Simulation summary

ωB97M-V//ωB97X-D3(BJ) predicts that the gas-phase dissociation GaMe(NH3) → GaMe + NH3 (remark: not checked against measurements) has a BDE(0 K) of 0.30 eV. r2SCAN+rVV10//rev-vdW-DF2 gives an adlayer of Al(CH3) on Mo(321) (1.11 nm² cell) (remark: not checked against measurements) an average formation energy per adsorbate with respect to solid Al, CH₄ gas and H₂ gas, 10.8 adsorbates/nm² of -0.71 eV, an average formation energy per adsorbate with respect to solid Al, CH₄ gas and H₂ gas, 11.7 adsorbates/nm² of -0.56 eV and an average formation energy per adsorbate with respect to solid Al, CH₄ gas and H₂ gas, 12.6 adsorbates/nm² of -0.40 eV. transition-state theory on r2SCAN+rVV10 predicts that tricarbonyl(trimethylenemethane)ruthenium adsorbed on a full inhibitor layer of N,N-dimethylaniline (bound by PhNMe2 → C8H10N* + ½ H2; 1.9 per nm²) on clean (0001) facet of Ru (surface cell area 1.57 nm², p = 10 Pa) (remark: not checked against measurements; with estimated vibrations) has a lg θ_eq for molecular adsorption at 250 °C, with no reactions considered of -8.6. harmonic transition-state theory on r2SCAN+rVV10//rev-vdW-DF2 gives the reaction Al(CH3CH(CH2)CH3)3* → Al(CH3CH(CH2)CH3)2* + CH3CH(CH2)CH3* on Al-terminated θ-CuAl2(001) precovered with 15.9 Al per nm² (cell cross-section 1.83 nm^2) (remark: the same calculation in rev-vdW-DF2 missed its lab check on clean surfaces' barriers; the surface itself rearranges; no saddle was found on the path; may be too fast, as any rise to the separated fragments isn't counted) a log10 of the reaction probability per gas-surface collision at 300 °C of 0.0. ωB97M-V//ωB97X-D3(BJ) predicts that gaseous Zr(SiH3)(OMe)3 (name: trimethoxo(silyl)zirconium) has a proportion of Si 3p character in the vertically ionised molecular orbital of 57 %, a proportion of Zr 4d character in the vertically ionised molecular orbital of 17 %, a proportion of H 1s character in the vertically ionised molecular orbital of 10 %, a proportion of Zr 5s character in the vertically ionised molecular orbital of 7 %, a proportion of Si 3s character in the vertically ionised molecular orbital of 4 % and a proportion of the orbital losing an electron on vertical ionization that is not described by the free atoms' occupied shells of 5 %. transition-state theory on rev-vdW-DF2//r2SCAN+rVV10 gives H2 adsorbed on amorphous Ta2O5 with 4.7 OH per nm², carrying the product of MoCl5 → MoCl4* + Cl* (with one of the surface's O pulled off it and onto the Mo in the product's settled form) (1.27 nm² cell, gas at 10 Pa) (remark: not checked against measurements; one patch of a glass that a learned potential made; the precursor's own reaction is doubtful; the reference surface relaxed to a lower form; the slab has a lower form) a lg θ_eq for molecular adsorption at 250 °C, with no reactions considered of -7.6. DFT (r2SCAN) gives S substituting for Si at the coincidence interface of C54 TiSi2(001) with Ru(0001) (substituting on the most compressed Si site, one solute atom per 0.79 nm², matched at 1:3 surface cells, rotated by 29.9°, Ru strained by 2% and 1.4%, with a the shortest axis and c the longest) (remark: not checked against measurements; an idealized interface, with no sites tried inside the Ru) a solute segregation energy, referenced to a substitutional site in bulk TiSi₂ (negative values favour segregation) of 0.76 eV. RPBE//r2SCAN+rVV10 gives the reaction O-H* + SiMe3(NMe2) → O-SiMe3* + HNMe2 (first ligand exchange) on m-HfO₂(001) surface hydroxylated with 7.6 bridge-bonded OH per nm² (periodic surface cell, 1.06 nm²) (remark: r2SCAN+rVV10 missed its lab check on barriers) an activation barrier relative to the adsorbed state of 1.45 eV, a relative energy of the transition state (zero = separated reactants) of 1.66 eV, an activation energy of the reverse reaction starting from the adsorbed products of 1.77 eV and an overall activation energy, largest rise from any state to a later one, with desorption included of 1.66 eV.